Computed values

Calculations on LiTi2Cl6 (P-31m) with r2SCAN+rVV10 (remark: the magnetic order is undecided) yield a maximum local magnetic moment of 1.15 μ_B, a volume magnetization μ_0M of 0.18 T and an energy of the lowest non-ferromagnetic order relative to the ferromagnetic state of 0.0 meV per magnetic atom.
When BaNb2O6 (phase not stated) is measured, the density is 5.44 g/cm³. Calculations on barium metaniobate (Pmma) with r2SCAN+rVV10 yield a theoretical density of 5.53 g/cm3, a decomposition energy (negative if stable) of 38 meV per atom and an atomisation energy per atom of 6.78 eV atom⁻¹.
With DD-RSH-CAM with spin-orbit coupling, we obtain for Ca3Ga2N4 (C2/c) a computed E_g^dir − E_g (DD-RSH-CAM) of 0.00 eV.
With DFT (r2SCAN), we obtain for a MoWB(1 0 0) slab (Fmmm) a surface energy σ of 3.11 J/m².
Calculations on CuRe2Ti3 (P4/mmm) with DFT (r2SCAN) yield a theoretical density of 10.77 g/cm3, a decomposition energy (negative if stable) of 25 meV per atom and a N(E_F) of 0.86 per eV per atom.
Calculations on Pt5ScSi (P4/mmm) with DFT (r2SCAN) yield a B_0 of 223 GPa.
Calculations on ordered Sb2Te1.5Se1.5 (R3m) with optB86b-vdW yield a net magnetization of 0.00 Bohr magnetons per atom.
Calculations on a Ti3TlN2(0001) slab (P63/mmc) with DFT (r2SCAN) yield a r2SCAN molecular adsorption energy of H2O of -0.62 eV.
Calculations on an In2Ca(11-20) slab (P63/mmc) with r2SCAN+rVV10 yield a surface energy σ of 1.04 J/m².
Calculations on PtBi8Si7O28 (P1) with DFT (r2SCAN) yield a rigidity modulus of 37 GPa and an elastic modulus of 89 GPa.
Calculations on a Zr15FePb16O48(0 1 0) slab (P1) with DFT (r2SCAN) (remark: perhaps lowered by a distortion) yield a surface energy σ of 0.86 J/m².
Calculations on magnesium dioxide (Pa-3) with DFT (r2SCAN) yield an equilibrium crystal shape (ECS) elongation of 1, a flatness of the Wulff polyhedron of 1, a percentage of total facet area from the dominant form in the equilibrium morphology of 100 %, a Wulff-shape surface energy Σγ_hkl A_hkl/ΣA_hkl of 1.05 J/m², a formation energy E_f of 5 nm NPs of -1.798 eV atom⁻¹ and a sphericity of the Wulff shape of 0.806.
With hybrid DFT (HSE06), we obtain for Pb4Zr3TiO12 (Pm) a computed fundamental gap including spin–orbit effects of 3.65 eV, a theoretical density of 7.88 g/cm3 and a decomposition energy (negative if stable) of 39 meV per atom.
Calculations on Ag2CuY6 (P-62m) with r2SCAN+rVV10 yield a ΔE_f of -0.12 eV atom⁻¹.
With the study of doping limits (r2SCAN+rVV10, against HSE06's band edges), we obtain for Ag2ZnSiS4 (Pc) an n-type pinning energy below the CBM of 1.24 eV, a p-type Fermi-level pinning energy above the valence-band maximum of 0.33 eV and a lower of the two doping limits, each measured into the gap from its band edge of 0.33 eV.
With DFT (r2SCAN), we obtain for Zr3MgN (Cmcm) a mean atomic volume of 18.7 A^3/atom.
With r2SCAN+rVV10, we obtain for Sc2InSe4 (Cmcm) a mean atomic volume of 23.4 A^3/atom.
With r2SCAN, against HSE06's band edges, we obtain for interstitial H (H_i) in gamma-tantalum oxide nitride a donor ionisation energy (E_C − E_D) of 0.25 eV, an acceptor charge transition level referenced to the VBM of 3.13 eV, a depth of the defect's deepest level from the nearer band edge of 0.25 eV and a formation energy of H_i⁺ at the VBM relative to H2 gas of -1.43 eV.
Calculations on a beta-Pt3Nb(0 0 1) slab with DFT (r2SCAN) yield a surface energy σ of 1.95 J/m².
With DFT (r2SCAN), we obtain for GaZn2CuSe4 (I-4) an effective mass of electrons of 0.11 m_e.
Calculations on PaCuF6 (R-3) with r2SCAN+rVV10 yield a ΔE_f of -3.29 eV atom⁻¹.
Calculations on AlFeTb (Amm2) with DFT (r2SCAN) yield a rigidity modulus of 55 GPa and an elastic modulus of 133 GPa.
With r2SCAN+rVV10, we obtain for CsCl-type BiTh a rigidity modulus of 38 GPa and an elastic modulus of 97 GPa.
With DFT (r2SCAN), we obtain for interstitial Se (Se_i) in YSi3 (I4/mmm) a volume change on inserting one Se atom of 33.0 Å^3 and a change in total magnetic moment of the cell on adding one Se atom of 0.00 μ_B.